Calculated properties

Task: estimate the SevenNet-l3i5 (machine-learned potential) result for FeCo2Ga4 (I4/mmm).
Answer: atomic volume 13.3 Å3/atom

Task: estimate the PET-OMat-S (machine-learned potential) result for Zn6S3Se2Te (P31m).
Answer: atomic volume 22.8 Å3/atom